According to r2SCAN, hafnium nickel arsenide (Hf3Ni4As4) (I-42m) has a K0 of 135 GPa.